Calculated properties

hydroxylated monoclinic HfO2(-111), with 2.3 terminal OH and 2.3 bridging OH per nm², then modified (OH replaced by Cl: 3.1 per nm²), recoil ejection of HfCl2 from the surface, kick along the outward normal to the group HfCl2 as a whole with ligands that it shared with its neighbours, which has 5 Hf-O and 3 Cl-Hf bonds to the surface and whose Hf lies 1.83 Å below the highest atom, 1.31 nm² cell at 0 K, one trajectory after a recoil of 18.42 eV / r2SCAN molecular dynamics / potential energy gain after 14.8 fs: 2.12 eV / potential energy gain after 29.8 fs: 4.76 eV / potential energy gain after 46.3 fs: 6.56 eV / potential energy gain after 65.8 fs: 7.72 eV / potential energy gain after 88.3 fs: 9.70 eV / potential energy gain after 116.8 fs: 11.52 eV